Calculated properties

Q: What does PBE give for cubic SrF2(111) surface (6.8 Å film)?
A: The mean distance to the nearest neighbour is 2.504 Å, the distance between the film's outermost nuclei is 5.010 Å and the shortest distance between two atoms is 2.490 Å.

Task: estimate the PBEsol result for the (100) surface of Ti2GeSi3 (C2) (6.3 Å film).
Answer: mean distance to the nearest neighbour 2.537 Å, distance between the film's outermost nuclei 4.425 Å and shortest distance between two atoms 2.502 Å

Task: estimate the PBE result for C1 Na1(110) surface (I41/acd, no. 142) (4.8 Å film).
Answer: mean distance to the nearest neighbour 1.883 Å, distance between the film's outermost nuclei 3.264 Å and shortest distance between two atoms 1.262 Å

Task: estimate the LDA result for the (010) surface of TaNSe (P21/c) (11.5 Å film).
Answer: mean distance to the nearest neighbour 2.179 Å, distance between the film's outermost nuclei 11.45 Å and shortest distance between two atoms 1.862 Å